Compound & Case & Method & Remark & Initial-state O 1s core-level binding energy shift relative to the O average in the defect-free film [eV] & Initial-state chemical shift of the O 1s XPS binding energy from the same atom's defect-free value [eV] \\
\hline
InGaZnO$_{4}$ (amorphous, low density, 4.75 g/cm³) & O atom (neighbours Zn at 2.03 Å (which has 5 O), In at 2.04 Å (4 O), In at 2.13 Å (5 O); 2.52 Å from the defect) at an O vacancy (charge +2; the missing O was bonded to 3 In; nearest metals In at 2.2 Å, In at 2.3 Å, In at 2.6 Å, Ga at 3.3 Å and Zn at 3.7 Å) & r2SCAN & not checked against measurements; a learned potential made the glass; includes a lasting rearrangement of the glass; without the cell's charged background, about 0.2 eV higher per unit of positive charge; with the core hole its sign may differ & 0.57 & 0.90 \\